Calculations on hexagonal Fe3Al2Ge (space group P63/mmc) with LDA yield a net moment of 0.8 μB per atom.
With PET-MAD-S 1.6 (machine-learned potential), we obtain for Sc substituting for Hf in HfNi2Cu (space group I4/mmm) (1 in 8) a substitution energy of 0.2 eV.
With LDA, we obtain for a film, in (110) orientation, of ZrO2 (ca. 7 Å thick, outermost oxygen exchanged for sulfur) a work function of 4.4 eV.
Calculations on the neutral indium self-interstitial in tetragonal Ca2Au3InAl4 (space group P-4m2) (30-atom host supercell) with r2SCAN yield a density of states within about 0.4 eV of the Fermi level of 0.349 states/eV per atom.
Calculations on Ag substituting for Rh (11-fold site) in ScRh6P4 (space group P-6) (1 in 18) with r2SCAN+SOC yield a density of states within about 0.4 eV of the Fermi level of 0.415 states/eV per atom.
Calculations on a 2D sheet of monoclinic ordered GaSe0.25S0.75 (space group C2/m) (thickness of 2 layers) with r2SCAN+D3(BJ) yield a cleavage energy of 0.3 J/m².
Calculations on tetragonal Hf2Si (space group I4/mcm) with r2SCAN yield a lattice constant a of 6.550 Å and a lattice constant c of 5.163 Å. As measured, it has a = 6.48, c = 5.21 Å (tetragonal).
With TM, we obtain for tetragonal Mn2Al (space group I4/mmm) a density of states within about 0.2 eV of the Fermi level of 0.937 states/eV per atom and a mean Fermi velocity of 2.140 10⁵ m/s.
Calculations on the tetragonal NiCu4(101) surface (space group I4/mmm) (7.4 Å thin film) with vdW-DF-cx yield a theoretical band gap of 0.0 eV. In experiments on bulk Cu0.8Ni0.2 (alloy), the band gap is 0 eV (metallic, no gap).
With vdW-DF3-opt2, we obtain for the cubic ordered Mg0.5Zn0.5Ag(110) surface (space group Fm-3m) (6.8 Å thin film) (remark: doubtful: it includes the strain energy of another functional's geometry) a surface energy of 1.0 J/m².
With LDA, we obtain for antimony at the selenium position (site 2 of 2) in orthorhombic ordered ZnSe0.5Te0.5 (space group Pmm2) (1 in every 6 substituted) a theoretical widest gap near the Fermi level of 0.414 eV and a theoretical gap between filled and empty levels of 0.000 eV. In the lab, undoped ZnSe0.5Te0.5 (alloy, F-43m) shows a band gap of 2.12 eV.
With r2SCAN+D4, we obtain for monoclinic ordered In0.6Al0.4P (space group Cm) a hole mass (harmonic mean over directions) of 0.291 m_e.
With PET-OMAD-S (machine-learned potential), we obtain for a neutral vacancy on the aluminum sublattice (site 2 of 4) in orthorhombic Ti2TaRuAl4 (space group Pmm2) (32-atom cell, chemical potentials of the pure elements) a defect formation energy of 2.4 eV.
With r2SCAN, we obtain for a neutral vacancy on the platinum sublattice (site 1 of 3) in tetragonal Sr2Pt4Ga3Sb (space group P-4m2) (30-atom host supercell) a density of states within about 0.4 eV of the Fermi level of 0.371 states/eV per atom.
Calculations on germanium at the phosphorus position (site 4 of 5) in monoclinic In4Al2NP5 (space group Pm) (1 in every 10 substituted) with HSE06 (remark: doubtful: it includes the strain energy of another functional's geometry) yield a substitution energy of 2.0 eV.
With HSE06, we obtain for a 2D sheet of rhombohedral VMn3Te8 (space group R-3m) (1 ML) (remark: doubtful: it includes the strain energy of another functional's geometry) an energy of formation of -0.4 eV per atom.